First-principles data

Calculations on β-selenium dioxide (temperature: 300) with Boltzmann equation in PET-MAD, on a structure that the potential relaxed and DFT didn't yield a mean phonon thermal conductivity κph at 300 K from the Peierls-Boltzmann equation with a learned interatomic potential of 1.69 W m⁻¹ K⁻¹, a MLIP-BTE lattice thermal conductivity κL in the best-conducting direction at 300 K of 3.26 W m⁻¹ K⁻¹, a κL along the lowest-κ direction at 300 K (MLIP, BTE) of 0.78 W m⁻¹ K⁻¹, a κL anisotropy (max/min) at 300 K from the phonon BTE with an ML potential of 4.18, an isotropic average of κl at 300 K in the absence of isotopic disorder (MLFF-based Boltzmann transport calculation) of 1.70 W m⁻¹ K⁻¹ and a MLIP-predicted mean relative line width of the phonon modes at 300 K from the Peierls-Boltzmann equation of 4.2 %.
With Boltzmann equation in PET-MAD (on a structure that the potential relaxed and DFT didn't), we obtain for Ba4LaSbTe4 (R3m) (temperature: 300) a mean phonon thermal conductivity κph at 300 K from the Peierls-Boltzmann equation with a learned interatomic potential of 3.60 W m⁻¹ K⁻¹, an isotropic average of κl at 300 K in the absence of isotopic disorder (MLFF-based Boltzmann transport calculation) of 3.60 W m⁻¹ K⁻¹, a MLIP-predicted mean relative line width of the phonon modes at 300 K from the Peierls-Boltzmann equation of 1.1 % and a phonon mean-free-path at a normalised accumulated thermal conductivity of 0.5 at 300 K (Peierls–Boltzmann equation, ML interatomic potential) of 23.9 nm.
With Boltzmann equation in PET-MAD (on a structure that the potential relaxed and DFT didn't), we obtain for Ge3As2 (C2/m) (temperature: 300) a mean phonon thermal conductivity κph at 300 K from the Peierls-Boltzmann equation with a learned interatomic potential of 13.80 W m⁻¹ K⁻¹, a MLIP-BTE lattice thermal conductivity κL in the best-conducting direction at 300 K of 23.30 W m⁻¹ K⁻¹, a κL along the lowest-κ direction at 300 K (MLIP, BTE) of 8.20 W m⁻¹ K⁻¹, a κL anisotropy (max/min) at 300 K from the phonon BTE with an ML potential of 2.82, an isotropic average of κl at 300 K in the absence of isotopic disorder (MLFF-based Boltzmann transport calculation) of 14.50 W m⁻¹ K⁻¹ and a MLIP-predicted mean relative line width of the phonon modes at 300 K from the Peierls-Boltzmann equation of 0.5 %.
With Boltzmann equation in PET-MAD, on a structure that the potential relaxed and DFT didn't, we obtain for Cs2BeSiO4 (C2) (temperature: 300) a mean phonon thermal conductivity κph at 300 K from the Peierls-Boltzmann equation with a learned interatomic potential of 4.76 W m⁻¹ K⁻¹, a MLIP-BTE lattice thermal conductivity κL in the best-conducting direction at 300 K of 12.76 W m⁻¹ K⁻¹, a κL along the lowest-κ direction at 300 K (MLIP, BTE) of 0.72 W m⁻¹ K⁻¹, a κL anisotropy (max/min) at 300 K from the phonon BTE with an ML potential of 17.82, an isotropic average of κl at 300 K in the absence of isotopic disorder (MLFF-based Boltzmann transport calculation) of 4.79 W m⁻¹ K⁻¹ and a MLIP-predicted mean relative line width of the phonon modes at 300 K from the Peierls-Boltzmann equation of 4.5 %.